| formula | symmetry | system | functional | remark | result |
|---|---|---|---|---|---|
| dehydrated amorphous SiO2 with strained, exposed Si sites and 1.4 free OH/nm² | - | C atom (bonded to H and 2 C; one of 5 alike) of intact adsorbed benzaldehyde, coverage 0.69 per nm² | r2SCAN+rVV10 | one small patch, and a learned potential made the glass; the surface is metastable, as it has a lower form; at best metastable, as a reacted form is lower | C-H bond distance 1.08 Å; smallest bond length d(C–C) 1.39 Å; longest C–C bond 1.40 Å; vertical distance above the highest heavy atom of the adsorbate-free surface 1.1 Å |
| amorphous HfO2 with 6.7 OH per nm² | - | reaction O-H* + HfCp2Me2 → O-Hf(C5H5)Me2* + CpH (HfCp2Me2 = bis(cyclopentadienyl)dimethylhafnium) at a full inhibitor layer of trimethoxy(propyl)silane (bound by Si(nPr)(OMe)3 + H* → SiC5H13O2* + CH4O; 2.5 per nm²), less one molecule per cell,, 1.19 nm² cell | rev-vdW-DF2//r2SCAN+rVV10 | not checked against measurements; from a constrained structure, not a true saddle; one patch of a glass that a learned potential made | energy of the transition state with respect to the separated reactants 1.89 eV; activation energy E_a referenced to the adsorbed state 2.81 eV; increase in TS energy caused by the inhibitor, relative to the uninhibited surface, each at its best site 1.66 eV |
| a-InGaZnO4 (cooling rate 270 K/ps) | - | O atom (bonded to 1 In, 1 Ga and 1 Zn; 2.42 Å from the defect) at interstitial H (charge -1; as a hydroxyl; nearest metals Zn at 2.5 Å, In at 2.5 Å, In at 2.7 Å, Zn at 2.7 Å and Zn at 2.8 Å) | r2SCAN | not checked against measurements; a learned potential made the glass; the structure isn't a minimum in HSE06; it may ionize in a larger cell; metals trap two of the electrons, and in HSE06 such forms are almost never as stable as charge +1; includes a lasting rearrangement of the glass; without the cell's charged background, about 0.2 eV higher per unit of positive charge; with the core hole its sign may differ | initial-state O 1s binding energy relative to the average for oxygen in the defect-free film -0.50 eV; change in the atom's initial-state O 1s binding energy on introducing the defect -0.09 eV |
| diamond cubic Si | Fd-3m | Co on Si's site, charge -2, spin 3/2, about Td symmetry, nucleus: Co with 4 Si at 2.31 Å, part of the defect and with the most spin | PBEsol on HSE06 geometries | transition-metal guests' couplings missed their lab check; sensitive to the k-mesh; the orbital term is left out, and may be large | isotropic hyperfine coupling constant of ⁵⁹Co -19.7 MHz; b(⁵⁹Co) (defined by A_∥ = a + 2b) 0.00 MHz |
| gas-phase reaction WF6 + SiH(OSiH3)3 → W(Si(OSiH3)3)F5 + HF | - | second reactant: a molecular model of a hydride; surface modeled: silica | transition-state theory with Eckart tunneling on PW6B95-D3(BJ)//ωB97X-D3(BJ) | not checked against measurements | log10(k_∞/cm³ molecule⁻¹ s⁻¹) at 100 °C -43.0; log10(k_∞/cm³ molecule⁻¹ s⁻¹) at 200 °C -37.1; log10(k_∞/cm³ molecule⁻¹ s⁻¹) at 300 °C -33.1; log10(k_∞/cm³ molecule⁻¹ s⁻¹) at 400 °C -30.4 |
| interstitial H in a non-crystalline In-Ga-Zn mixed oxide (In:Ga:Zn = 1:1:4 by moles of metal) | - | mean over sites | HSE06 | a learned potential made the glass; not checked against measurements; the RPA puts such levels lower in energy | (+1/-1) transition level below the conduction band minimum (only hydride configurations counted for charge -1) -0.81 eV |
| the reaction CH3C(CH2)CH2* + O* → CH3C(CH)CH2* + OH* on Mo(321) | - | - | r2SCAN+rVV10//rev-vdW-DF2 | not checked against measurements | reaction energy with each species adsorbed separately 0.50 eV |
| H-transfer step from adsorbed CH2 to the Ru(10-11) surface, CH2* → CH* + H* | - | - | rev-vdW-DF2 | not checked against measurements | reaction energy with each species adsorbed separately -0.92 eV |